DFT results

[transition-state theory on rev-vdW-DF2//r2SCAN+rVV10 (no better than guessing on published processes)] bare Cu(111) surface relative to amorphous HfO2 with 6.7 OH nm⁻², initial uptake of tetrakis(tert-butoxo)hafnium after the inhibitor acetylacetone (enol) (100 Pa; a full layer wherever it stays), precursor at 10 Pa (remark: this method missed its lab check on sticking probabilities; first steps on ideal surfaces, not a film's selectivity; one patch of a glass that a learned potential made; the limits are for a further step that takes 1 s or no time; this approach missed its lab check on selectivity; uptake on Cu(111) may be too high; uptake on HfO2 may be too low): lower limit of log_10[R_uptake(Cu(111))/R_uptake(HfO2)] at 150 °C = 40.5, lower limit of log_10[R_uptake(Cu(111))/R_uptake(HfO2)] at 250 °C = 31.3, upper bound on log10 of the uptake-rate ratio, Cu(111) to HfO2, at 150 °C = 49.7, upper bound on log10 of the uptake-rate ratio, Cu(111) to HfO2, at 250 °C = 41.7